Calculated properties

With HSE06 hybrid DFT, we obtain for V_O with added S near the a-SiO$_2$/a-InGaZnO$_4$ interface (model 2) (within non-crystalline SiO$_2$, 0.4 Å from interface no. 1) (remark: one site in one model; the defect moves or rebonds away from this site) an intrinsic atomic orbital (IAO) partial charge of S in charge state +2 of 0.03 e.